Simulation summary

r2SCAN gives a dangling bond on a Ga atom back-bonded to two Sb and one O, near the interface between Al2O3 and GaSb(001) terminated by Ga (0.2 Å into the GaSb from interface 1, the upper cation-terminated (001) face of GaSb against Al2O3, total charge +1, reaction: Ga-H + H on an anion → bare Ga + H2) (remark: one path at one site in one model; not checked against measurements) a reverse barrier of 0.14 eV.

HSE06 predicts that an O vacancy near the interface of La-doped HfO2/SiO2 on Si(001) (4.8 Å into the amorphous HfO2 from interface 2, the first interface of SiO2 with HfO2, total charge 0, reaction: the O vacancy + H2 → 2 H on its cations) (remark: one path at one site in one model; not checked against measurements) has a reverse barrier of 2.37 eV.

r2SCAN gives a silicon dangling bond back-bonded to three oxygen atoms near the interface of SiO2 with Si0.75Ge0.25(110) coherently strained to Si (4.3 Å into the amorphous SiO2 from interface 2, total charge 0, reaction: Si-H → bare Si + H on a nearby anion) (remark: one path at one site in one model; the products have a lower arrangement; the same calculation in HSE06 missed its lab check) a reverse barrier of 0.65 eV and an energy of the final state relative to the initial state of 3.09 eV.

HSE06-D3(BJ)//r2SCAN+rVV10 with a CCSD(T) cluster correction gives the etch step (*O)SiF2(CH3) + HF(g) + NH3(g) → *OH + NH3(g) + SiF3(CH3)(g) (HF breaking the last Si-O back bond, with NH3 as the proton's relay) on α-cristobalite SiO2(101) surface with 4.9 single silanols/nm² (1.63 nm² cell) (remark: r2SCAN+rVV10 missed its lab check on barriers; a barrierless path may exist; a higher saddle may lie on the way; the saddle covers only a later part of the step; the saddle covers only part of the step) a backward barrier from the surface-bound products of 0.24 eV.

RPBE//r2SCAN+rVV10 gives the reaction PH2* + H* → PH* + H2(g) (elimination from an adsorbed fragment; the group's H leaves with the other site's H) at a threefold atom at the trench's edge and the dimer atom that it bears (Ga-PH2 and As-H) on otherwise clean GaAs(001) with the β2(2×4) reconstruction (2.55 nm² cell) (remark: not checked against measurements; the path's product lies well above the lowest) a backward barrier from the adsorbed products of 0.73 eV.

r2SCAN+rVV10 gives the reaction SiH3* → SiH2* + H* (further dissociation; following SiH3(NiPr2) → SiH3* + NiPr2*; the grafted Si is bonded to one Ge of the surface) on bare Ge(100) with asymmetric dimers in a p(2×2) arrangement (1.28 nm² cell) (remark: not checked against measurements; a lower path may exist; a spin crossing wasn't calculated; a state may be no true minimum; a structure isn't fully relaxed) a reverse barrier of 1.10 eV.

ωB97M-V//r2SCAN+rVV10 gives the ligand transfer O* + NbF5 → O-NbF4* + F*, which hands F to a top In atom (originally bonded to 5 O) on bare bixbyite In2O3(111) surface (1.78 nm² cell) (remark: not checked against measurements; a higher saddle may lie on the way; includes a rearrangement of the surface) a reverse barrier of 0.66 eV.

HSE06-D3(BJ)//r2SCAN+rVV10 predicts that the etch step (*N)SiF3 + HF(g) → *NH + SiF4(g) (HF breaking the last Si-N back bond; once the site has reacted with 2 HF; the site also has a dative bond) on Si3N4(0001) (β phase) covered by NH2 at 6.0 per nm² and NH at 6.0 per nm² (1.50 nm² cell) (remark: r2SCAN+rVV10 missed its lab check on barriers; a higher saddle may lie on the way; other bonds change too; the by-product is still bonded; the reference surface relaxed to a lower form; the saddle covers only a later part of the step; the saddle covers only part of the step) has a backward barrier from the adsorbed product state of 1.54 eV.